Crystal & Symmetry & System & Theory & Remark & Result \\
\hline
near-interface La_Si in the Si4O5N2/Si(001) system & - & distance to interface 2 = 1.5 Å, in a-Si4O5N2, nearest neighbors 1 × N, 3 × O & HSE06 & one site in one model; one charge is only metastable; this method missed its lab check; includes rebonding & vertical level above valence band of Si (charge +1 to 0) 0.19 eV; relaxation energy after the vertical transition (charge +1 to 0) 0.47 eV; mass-weighted displacement ΔQ between the charge states (+1/0) 10.4 amu^½ Å \\
amorphous SiO2 with a surface OH density of 4.1 nm⁻² & - & etch step (*O)2SiF2 + SF4(g) → (*O)SiF3 + *OSF3 (SF4 breaking the Si-O back bond; once the site has reacted with 1 HF), site: Si, initial bonds: F 1.57 Å, F 1.58 Å, O 1.59 Å, O 1.61 Å, bond broken: 1.61 Å, cell area: 1.45 nm² & r2SCAN+rVV10 & not checked against measurements; one patch of a glass that a learned potential made; one site of one small amorphous model; the surface is metastable, as it has a lower form & adsorption energy before reaction (negative if bound) -0.61 eV; reaction energy (from the separated reactants to the product) -0.38 eV; reaction energy (from the separated reactants to the product, at the best site found) -0.84 eV \\
IrAl3 & P6_3/mmc & rearranged defect that started as C on the Al site, starting from the Al site at Wyckoff position 4f & PBEsol + defect scattering theory & not checked against measurements; the lattice has imaginary phonons in one or more functionals; may not be converged with the cell's size; a host atom left its site as it relaxed; may depend on the cell's size; another form has nearly the same energy & residual resistivity in the dilute limit (averaged over directions) 101 μΩ cm per at.% \\
ordered Hf0.5Zr0.5O2 & Pc & W–Y defect pair (WHf–YHf), polar orthorhombic phase, Hf and Zr in alternate (001) planes, charge -1, spin 1, about C1 symmetry, nucleus: Zr with 7 O at 2.04 to 2.31 Å, 3.43 Å from the atom with the most spin & PBEsol on HSE06 geometries & - & net spin on the atom (in its Voronoi cell) 0.014 electrons \\
AlTiN2 & I4_1/amd & substitutional Ir impurity at the N site (IrN), chemically ordered alloy & RPBE on r2SCAN geometries & not checked against measurements & solution energy (against bulk Ir and N2) 7.69 eV \\
F-terminated m-HfO2(-111) (18.3 F nm⁻²) & - & surface Hf atom (bonded to 4 F and 4 O; 2.3 Å below the adsorbate-free surface's top heavy atom) beside intact adsorbed BF3, adsorption density 0.76 nm⁻² & PBEsol ΔSCF on r2SCAN+rVV10 geometries & its lab check passed, but had no case like this; the surface is metastable, as it has a lower form; a bond of the surface opens; less sure for a transition metal in a compound & core-level Hf 4f7/2 binding-energy shift (relative to the substrate's own line) 1.25 eV \\
Al3Nb & I4/mmm & D0_22, constant P = 4 GPa, tension ∥ [001], other stress components relaxed, stress and strain relative to the hydrostatically compressed cell & r2SCAN & past the first instability in r2SCAN & strain enthalpy (at 32.5% tensile strain) 833.5 meV/atom \\
bare WC(0001), ending in W & - & ordered monolayer of the carboxylic acid C9H18O2 (R-COOH → RCOO* + ½ H2, R = octyl), 4.55 molecules per nm², 1 per cell & rev-vdW-DF2 & a carboxylate has bent over, and binds through its carbon too & number of gauche bonds in the tails 0 per cell; mean number of bonds to the surface 5 per molecule; mean bond length from the molecule's O to the surface's W 2.02 Å; mean bond length from the molecule's C to the surface's W 2.49 Å \\